Task: estimate the GGA-PBEsol result for Hf2GeN4 (Fd-3m, #227).
Answer: formation energy -1.10 eV per atom

Task: estimate the r2SCAN meta-GGA result for Ag2Te2O7 (Imma).
Answer: formation energy -0.77 eV per atom

Task: estimate the r2SCAN meta-GGA result for W5Ge2 (I4/mmm, #139).
Answer: formation energy 0.07 eV per atom

Q: What does r2SCAN meta-GGA give for Ba3(BO3)2 (barium orthoborate) (R-3c, #167)?
A: The formation energy is -3.02 eV per atom.